Ba3Ca4O24Re8Sr (space group P1); DFT-HSE06; average volume per atom: 19 Å3/atom